First-principles data

Crystal  Space group  System  Functional  Remark  Result
orthorhombic Sb<sub>2</sub>Se<sub>3</sub>  Pnma  Ti substitutional on Sb (TiSb), Wyckoff 4c, CN = 5 (Se), d<sub>avg</sub> = 2.84 Å, growth conditions minimizing the formation energy, with μ_Ti − μ_Ti(element) = -2.97 eV and μ_Sb − μ_Sb(element) = 0 eV  r2SCAN+rVV10 with HSE06 band edges  a lower state may be missing; not checked against measurements  E<sub>form</sub> at the VBM (q = +1) -0.04 eV; E<sub>form</sub> at the VBM (q = 0) 1.12 eV; E<sub>form</sub> at the VBM (q = -2) 3.59 eV; defect formation energy E^f for a mid-gap Fermi level 0.67 eV
3C-SiC  -  C antisite on the Si site adjacent to an Al substitutional on Si (CSi–AlSi), 3C polytype, charge 0, spin 1/2, about Cs symmetry, nucleus: C with 4 Si at 1.88 to 1.89 Å, 2.98 Å from the atom with the most spin, mean of 2 alike  HSE06  -  isotropic HFCC for ¹³C 9.11 MHz; dipolar part of the ¹³C hyperfine interaction, (A∥ − A<sub>iso</sub>)/2 5.90 MHz; net spin within the atom's Voronoi cell 0.052 electrons; atomic s spin population ρ<sub>s</sub> (PAW sphere) 0.002 electrons; integrated p spin density inside the atomic PAW sphere 0.032 electrons
indium zinc oxide (amorphous, 1 In per 2 Zn)  -  O atom (bonded to 1 In and 3 Zn; 3.22 Å from the defect) at an O vacancy (charge 0; the missing O was bonded to 2 In and 2 Zn; nearest metals Zn at 1.7 Å, In at 2.1 Å, In at 2.1 Å, Zn at 2.7 Å and Zn at 3.3 Å)  HSE06 on r2SCAN geometries  such values missed their lab check; a learned potential made the glass; it may ionize in a larger cell  C_Q (e²qQ/h) of ¹⁷O 2.30 MHz
InP  -  Si substitutional on In adjacent to a Cd substitutional on In (SiIn–CdIn), charge 0, atom: Cd with 4 P at 2.54 to 2.61 Å, part of the defect  r2SCAN  -  QTAIM atomic charge of Cd in the ground state 0.61 e
In-Ga-Zn oxide (amorphous, 3:2:1 metal atomic ratio)  -  O atom (bonded to 1 Ga and 2 Zn; 3.75 Å from the defect) at an O vacancy holding two H (charge +2; as one H on metal and a hydroxyl; the missing O was bonded to 3 In and 1 Ga; nearest metals In at 2.1 Å, In at 2.2 Å, Ga at 2.4 Å, In at 2.4 Å and Ga at 3.7 Å)  r2SCAN  such values missed their lab check; a learned potential made the glass  C_Q (e²qQ/h) of ¹⁷O 5.44 MHz; EFG asymmetry parameter η 0.23
hydroxyl-covered monoclinic HfO<sub>2</sub>(-111) with OH densities of 2.3 nm⁻² (terminal) and 2.3 nm⁻² (bridging)  -  O atom (in C3H7AlO; bonded to C and Al, and to Hf of the surface) of the adsorbed product of the step O-H* + O-AlMe(OiPr)* → (O)2Al(OiPr)* + CH4 (earlier: AlMe2(OiPr) monomer binds at O-H and loses Me as CH4), θ = 0.76 nm⁻²  r2SCAN ΔSCF on r2SCAN+rVV10 geometries  its lab check passed, but had no case like this; the product may have lower forms  binding energy E<sub>b</sub> of the oxygen 1s level with respect to the vacuum level of the surface without adsorbates (calibrated to one measured line) 536.67 eV; XPS chemical shift of O 1s from the substrate component 1.47 eV; O 1s initial-state shift vs. the substrate line 0.53 eV; final-state relaxation term in BE(O 1s) − BE(substrate O 1s) 0.94 eV
Ni  Fm-3m  free-standing 1.8 nm thick (111) film, 9 atomic layers  RPBE on rescaled PBEsol geometries  this method missed its lab check on elements' work functions  work function Φ 4.81 eV
Ni<sub>2</sub>Si  Pnma  La diffusion by exchange with a vacancy, Ni sublattice, paired with V_Ni, lattice parameters b < a < c, rich limits at the elemental references or the onset of spontaneous vacancy formation, other compounds not considered  PBEsol on r2SCAN geometries  the same calculation in r2SCAN missed its lab check; the whole cell distorts, so it may depend on the cell's size; diffusion in real samples may be far faster  diffusion activation energy at the equilibrium vacancy concentration under Ni-rich conditions 2.10 eV; diffusion activation energy at the equilibrium vacancy concentration under Si-rich conditions 1.17 eV